First-principles data

With r2SCAN meta-GGA, we obtain for Ni vacancy in NiSi (space group Pnma) (remark: this method missed its lab check on diffusion in compounds; a lower path may exist) a migration energy along a of 2.54 eV, a diffusion activation energy Q along the a axis, defect formation plus migration, stoichiometric composition at 300 °C of 3.88 eV, an activation energy for migration along [010] of 2.11 eV, a Q_b (formation plus migration), stoichiometric composition at 300 °C of 3.46 eV, an activation energy for migration along [001] of 2.54 eV and a Q∥c (formation plus migration), stoichiometric crystal at 300 °C of 3.88 eV.
Calculations on diffusion of the interstitial H along the Σ7 (321)[-111] symmetric tilt grain boundary in diamond-cubic Si (charge -1) with DD-PBE0 (remark: not checked against measurements; no finite-size charge correction) yield a barrier height for diffusive migration along [1̄11] of 0.92 eV, a barrier height for diffusive migration along [14̄5] of 0.92 eV and a migration barrier along the easiest direction, referenced to bulk of 0.50 eV.